Task: estimate the r2SCAN meta-GGA result for a-SiO₂/largely crystalline HfO₂ with a layer of (P,La)Ox, P:La = 75:25 (remark: a learned potential made the glass).
Answer: threshold shift -0.510 V, added thickness 3.658 Å and energy per cation from its crystalline oxide -0.978 eV

Task: estimate the r2SCAN meta-GGA result for amorphous SiO2/largely crystalline HfO2 with an oxide layer of 50% Ca and 50% Sr (remark: a learned potential made the glass).
Answer: threshold shift -1.178 V, added thickness 2.243 Å and energy per cation from its crystalline oxide -0.873 eV

Task: estimate the r2SCAN meta-GGA result for a-SiO₂/largely crystalline HfO₂ with a layer of (Ca,La)Ox, Ca:La = 50:50 (remark: a learned potential made the glass).
Answer: threshold shift -0.722 V, added thickness 2.471 Å and energy per cation from its crystalline oxide -0.635 eV

Q: What does r2SCAN meta-GGA give for a-SiO₂/largely crystalline HfO₂ with a layer of (Ag,Ge)Ox, Ag:Ge = 50:50 (remark: a learned potential made the glass)?
A: The threshold shift is -0.768 V, the added thickness is 2.329 Å and the energy per cation from its crystalline oxide is 0.107 eV.

Q: What does r2SCAN meta-GGA give for a-SiO₂/largely crystalline HfO₂ with a layer of (Gd,Sr)Ox, Gd:Sr = 75:25 (remark: a learned potential made the glass)?
A: The threshold shift is -0.618 V, the added thickness is 2.610 Å and the energy per cation from its crystalline oxide is -0.407 eV.

Task: estimate the r2SCAN meta-GGA result for a-SiO₂/largely crystalline HfO₂ with a layer of (Sr,Nb)Ox, Sr:Nb = 75:25 (remark: a learned potential made the glass).
Answer: threshold shift -0.974 V, added thickness 2.668 Å and energy per cation from its crystalline oxide -1.006 eV

Q: What does r2SCAN meta-GGA give for amorphous SiO2/largely crystalline HfO2 with an oxide layer of 75% Ge and 25% Dy (remark: a learned potential made the glass)?
A: The threshold shift is -0.140 V, the added thickness is 2.674 Å and the energy per cation from its crystalline oxide is 0.206 eV.

Q: What does r2SCAN meta-GGA give for a-SiO₂/largely crystalline HfO₂ with a layer of (Nb,Tm)Ox, Nb:Tm = 50:50, at 10.9×10¹⁴ cations/cm² (remark: a learned potential made the glass; this method failed its lab check)?
A: The threshold shift is -0.107 V, the added thickness is 4.381 Å and the energy per cation from its crystalline oxide is 0.054 eV.

Q: What does r2SCAN meta-GGA give for amorphous SiO2/largely crystalline HfO2 with an oxide layer of 50% B and 50% P (remark: a learned potential made the glass)?
A: The threshold shift is -0.343 V, the added thickness is 3.064 Å and the energy per cation from its crystalline oxide is -0.333 eV.

Task: estimate the r2SCAN meta-GGA result for a-SiO₂/largely crystalline HfO₂ with a layer of (Dy,Nb)Ox, Dy:Nb = 75:25 (remark: a learned potential made the glass).
Answer: threshold shift -0.320 V, added thickness 2.732 Å and energy per cation from its crystalline oxide -0.075 eV

Task: estimate the r2SCAN meta-GGA result for amorphous SiO2/largely crystalline HfO2 with an oxide layer of 50% B and 50% Ca (remark: a learned potential made the glass).
Answer: threshold shift -0.657 V, added thickness 2.082 Å and energy per cation from its crystalline oxide -0.391 eV

Task: estimate the r2SCAN meta-GGA result for a-SiO₂/largely crystalline HfO₂ with a layer of (Nb,Ti)Ox, Nb:Ti = 50:50 (remark: a learned potential made the glass).
Answer: threshold shift -0.101 V, added thickness 2.901 Å and energy per cation from its crystalline oxide 0.075 eV

Q: What does r2SCAN meta-GGA give for a-SiO₂/largely crystalline HfO₂ with a layer of (Ga,V)Ox, Ga:V = 50:50 (remark: a learned potential made the glass)?
A: The threshold shift is -0.063 V, the added thickness is 2.847 Å and the energy per cation from its crystalline oxide is 0.064 eV.

Task: estimate the r2SCAN meta-GGA result for a-SiO₂/largely crystalline HfO₂ with a layer of (Nb,P)Ox, Nb:P = 50:50 (remark: a learned potential made the glass).
Answer: threshold shift -0.368 V, added thickness 3.651 Å and energy per cation from its crystalline oxide -0.404 eV

Task: estimate the r2SCAN meta-GGA result for amorphous SiO2/largely crystalline HfO2 with an oxide layer of Sr, at 3.6×10¹⁴ cations/cm² (remark: a learned potential made the glass; this method failed its lab check).
Answer: threshold shift -0.639 V, added thickness 1.261 Å and energy per cation from its crystalline oxide -1.436 eV

Q: What does r2SCAN meta-GGA give for a-SiO₂/largely crystalline HfO₂ with a layer of (Dy,Sm)Ox, Dy:Sm = 50:50 (remark: a learned potential made the glass)?
A: The threshold shift is -0.524 V, the added thickness is 2.693 Å and the energy per cation from its crystalline oxide is -0.131 eV.